First-principles data

When the (001) surface of CdAs2 in P41212 (10.3 Å film) is calculated with r2SCAN, the γ_surf is 0.35 J/m^2. We ran HSE06 on the (110) surface plane of NaSnF₂Cl in P2₁/m (10.0 Å film) (remark: doubtful: it includes the strain energy of another functional's geometry) and found that its γ_surf is 0.18 J/m^2. When the (10-10) surface plane of pentacopper silicide in P-62m (11.4 Å film) is calculated with HSE06 (remark: doubtful: it includes the strain energy of another functional's geometry), the γ_surf is 1.40 J/m^2. When the (100) surface plane of SrSnS₂F in P4/nmm (7.8 Å film) is calculated with PBEsol, the γ_surf is 0.45 J/m^2.